Computed values

Sn4Cu2Ag (R-3m, #166) was studied in r2SCAN (remark: without LO-TO splitting), where its highest optical phonon frequency at Γ equals 169 cm-1.
SnV5 (Cmmm, #65) was studied in HSE06 (remark: doubtful: it includes the strain energy of another functional's geometry), where its formation energy per atom equals -0.12 eV atom⁻¹.
Within HSE06, Al2GaP2As (I-4m2, #119) is found to have a calculated band gap of 2.21 eV.
TeO3 (Pnna, #52) was studied in MACE-MPA-0 (machine-learned potential), where its formation energy per atom equals -1.01 eV atom⁻¹. In the lab, TeO3 (R-3c) shows a formation enthalpy of -0.902 eV/atom (298 K).